First-principles data

Y2Pt4ZnAl3 (space group P-4m2) | DFT-PBEsol | atomic volume 17.9 Å3/atom
LiY2RuO6 (space group P2_1/c) | DFT-PBEsol | atomic volume 11.1 Å3/atom
Fe6Sc2N (space group P4/mmm) | DFT-HSE06 (remark: doubtful: the cells may be in different spin or electronic states, so their differences needn't come from the stated change) | magnetic moment 1.39 Bohr magnetons per atom
TaVW2 (space group Fm-3m) | vdW-DF2 | B_0 217 GPa
Zr6NO (space group R-3) | PET-OMat-S (machine-learned potential) | isotropic shear modulus μ (Hill approximation) 59.29 GPa | E_VRH 153.9 GPa | single-crystal elastic constant C11 196.4 GPa | single-crystal elastic constant C12 88.87 GPa | single-crystal elastic constant C13 88.52 GPa | single-crystal elastic constant C33 221.6 GPa
C6F4S4 (space group P21/c) | r2SCAN+D3(BJ) | lowest Γ-point phonon frequency excluding acoustic modes (imaginary reported as negative) 36.36 1/cm
Ga5SiTe4 (space group I4/m) | DFT-PBEsol | E_form -0.10 eV per atom
MgLaNi2Ga2 (space group P-3m1), +0.8% isotropic strain within the (0001) plane | SevenNet-l3i5 (machine-learned potential) | atomic volume 18.4 Å3/atom